Calculated properties

Ni2Si2Zr (I4/mmm)
functional: GGA-PBEsol
ρph(300 K) in the ab plane: 15.41 μΩ cm
300 K lattice-scattering resistivity along c: 8.601 μΩ cm
electron-phonon mass enhancement parameter λ: 0.281
electronic mean free path at T = 300 K: 8.667 nm